Simulation summary

Within LDA, HfGe₂Si₃N₈ (Cm, monoclinic) (remark: doubtful: it includes the strain energy of another functional's geometry) is found to have a ΔE_mix vs. Imm2 Ge₃Si₃N₈ and Imm2 Hf₃Si₃N₈ of 68.55 meV per atom.